Simulation summary

HSE12s predicts that ZrAuIn (F-43m) has a theoretical band gap of 0.5 eV.

DFT-HSE06 gives Al2BP3 (P3m1) (1.5 GPa) a theoretical band gap of 1.8 eV.

DFT-r2SCAN predicts that IrAg2CuAl4 (P3m1) (-0.8% strain applied along the [11-20] axis) has a theoretical band gap of 0.0 eV.

M06-HF gives B2Al4AsSb5 (P3m1) a theoretical band gap of 4.8 eV.

PBE0-1/3 gives B2PAs (I-42d) (biaxial ε∥ = -0.8%, (100) plane) a theoretical band gap of 2.9 eV.

DFT-HSE06 gives ordered In0.2Sc0.2Al0.6N (R3m) (-1.2% strain applied along the [0001] axis) a theoretical band gap of 2.8 eV.

TASK gives Sc2Hf2O7 (C2/m) a theoretical band gap of 5.8 eV.

evGW0@r²SCAN gives GaAlBP3 (P3m1) (biaxial ε∥ = +1.5%, (0001) plane) a theoretical band gap of 2.0 eV.

HSE12s gives Y2ZnAl (P4/mmm) a theoretical band gap of 0.0 eV.

rVV10 predicts that Li2TeI6 (R-3) has a theoretical band gap of 1.7 eV.

vdW-DF3-opt1 predicts that LaPdNiZn (R3m) has a theoretical band gap of 0.0 eV.

DFT-HSE06 gives ScPdF6 (P-1) a theoretical band gap of 0.0 eV.

DFT-PBEsol predicts that NaZnSb (F-43m) (remark: doubtful: the gap is so narrow that the bands may be crossed or inverted) has a theoretical band gap of 0.0 eV.

r²SCANh gives NaRuF6 (R-3) (biaxial ε∥ = -0.5%, (0001) plane) a theoretical band gap of 3.2 eV.

DD-PBE0 predicts that RbO4Cl (I-42m) has a theoretical band gap of 10.9 eV.

BEEF-vdW predicts that LiHfCu4 (F-43m) has a theoretical band gap of 0.0 eV.

DFT-PBEsol predicts that ZrAuAl (P6_3/mmc) (-3% strain applied along the [11-20] axis) has a theoretical band gap of 0.0 eV.

DFT-HSE06 predicts that Y3ScO6 (R-3) (+1% strain applied along the [11-20] axis) has a theoretical band gap of 6.2 eV.

DFT-HSE06 predicts that ordered Hf0.5Ti0.5SiS4 (I-4m2) has a theoretical band gap of 1.8 eV.

DFT-HSE06 gives ordered MgZnSn0.5Ge0.5O4 (C2/m) a theoretical band gap of 4.0 eV.

HISS gives Ag2CdSiSeTe3 (Cm) a theoretical band gap of 1.5 eV.

DFT-HSE06 gives CdHfN2 (R-3m) (+1.6% biaxial strain in the (0001) plane) a theoretical band gap of 2.7 eV.

HSE06+D3(BJ) gives PtSnTe3S (P3m1) (+1% strain applied along the [11-20] axis) a theoretical band gap of 0.0 eV.

DFT-HSE06 predicts that NaCl-type CrC (biaxial ε∥ = -0.8%, (110) plane) has a theoretical band gap of 0.0 eV.

DFT-HSE06 predicts that zinc-blende SrO has a theoretical band gap of 3.9 eV. Measurements on SrO (Fm-3m) find a band gap of 5.8 eV.

TASK predicts that BaSrCaF6 (Imm2) has a theoretical band gap of 9.9 eV.

DFT-r2SCAN gives TaB (Cmcm) (strained +4.5% in shear between [100] and [010]) a theoretical band gap of 0.0 eV. When unstrained TaB (Cmcm) is measured, the band gap is 0 eV (a metal, no gap).

vdW-DF3-opt1 gives BeCd4Se2Te3 (Cm) a theoretical band gap of 0.5 eV.

LDA (VWN) gives Ti2VSi2 (P4/mbm) a theoretical band gap of 0.0 eV.

DFT-HSE06 predicts that Mg2PtCu (I4/mmm) (on the lattice of Mg2PtPd) has a theoretical band gap of 0.0 eV.

DFT (LDA) gives SrPt2B2C (I4/mmm) a theoretical band gap of 0.0 eV.

N12 predicts that hexagonal V2N has a theoretical band gap of 0.0 eV.